At the DFT-PBE level, ordered Na3.5Li0.5B2O5 in P1 (under biaxial strain of +2% in the (001) plane) shows a lattice constant a of 6.566 Å, a lattice constant b of 6.654 Å, a lattice constant c of 6.592 Å, a density of 2.371 g/cm³, a mean distance to the nearest neighbour of 1.710 Å and a shortest distance from Li to its first shell of neighbours of 2.004 Å. According to rSCAN, Hf3CN2 in C2/m (remark: doubtful: it includes the strain energy of another functional's geometry) has an energy relative to the C2/m order with 50% unlike pairs of 9.093 meV/atom. At the PET-MAD-S 1.6 (machine-learned potential) level, In2AlSb2As in P3m1 (under biaxial strain of +1.2% in the (0001) plane) (remark: without LO-TO splitting) shows a highest zone-center phonon frequency of 344 cm-1. At the bond-order (force field) level, GaAs (under biaxial strain of +0.75% in the (110) plane) shows an energy relative to the unstrained cell of 1.173 meV/atom and a mean in-plane stress, positive in tension of 1.096 GPa. According to DFT-r2SCAN, ScGa2Al3N6 in C2/m has a mean distance from the Al site to its 6 nearest neighbours of 2.050 Å. According to PET-OMat-S (machine-learned potential), ordered Cd0.25Hg0.25Zn0.5Te in I-4 (under uniaxial strain of +1.5% in the [110] direction) has a volume of 33.1 Å³/atom. At the DFT-HSE06 level, hexagonal BaZrSe3 in P63/mmc (at 3 GPa) shows a calculated smallest direct gap of 0.152 eV. At the LDA+SOC level, ordered AlP0.5As0.25Sb0.25 in Pmm2 (at 4 gigapascals) shows a volume of 21.6 Å³/atom. At the DFT-PBEsol level, ordered Ge0.375Si0.625 in Amm2 (+2% equibiaxial strain in (100), other strain components zero) shows a calculated band gap of 0.19 eV. According to DFT-PBE, ordered Mg0.6Cd0.4O in I4/mmm (under biaxial strain of +2.4% in the (100) plane) (remark: doubtful) has a hole mass (harmonic mean over directions) of 0.678 m_e. According to DFT-PBE, Nb6BiSb in Pm-3 (under biaxial strain of -1.5% in the (001) plane) (remark: doubtful) has a density of states within about 0.2 eV of the Fermi level of 0.422 states/eV per atom. According to DFT-PBE, ordered In0.6Al0.4P0.8Sb0.2 in Cm has a calculated band gap of 0.84 eV. At the PET-OMat-S (machine-learned potential) level, HfTi2NiSi4 in Pm (-1% biaxial strain in the (010) plane) shows an energy relative to the unstrained cell of 2.050 meV/atom and a mean in-plane stress, positive in tension of -2.322 GPa. According to PBE+U, CdMnGeO5 in C2/c has a formation energy of -1.82 eV/atom. At the DFT-PBE level, AuFeTe2 in P-3m1 shows a density of 9.748 g/cm³, a mean distance to the nearest neighbour of 2.707 Å, a lattice constant a of 4.219 Å, a lattice constant c of 5.615 Å and a mean distance from the Fe site to its 8 nearest neighbours of 2.707 Å. Experimentally, NaF (NaCl structure, Fm-3m) has a band gap of 12.0 eV (approximate value). According to HSE06@PBE, NaF in P63/mmc has a calculated smallest direct gap of 7.771 eV.